First-principles data

With r²SCAN+rVV10, we obtain for a gain peak (mostly the C-O stretch of CO bonded to Ru) in the infrared difference spectrum (after less before, reacting groups only, field normal to the surface, 20 cm-1 line width) of the step Ru(dmbd)(CO)3 → Ru(dmbd)(CO)2* + CO (dmbd = 2,3-dimethylbutadiene) on (0001)-oriented α-Al₂O₃ with a hydroxylated surface (15.3 bridging OH sites/nm²) (cell area 1.4 nm²) (remark: such values missed their lab check in r2SCAN+rVV10; the product may have lower forms) a harmonic wavenumber of 2034 cm-1.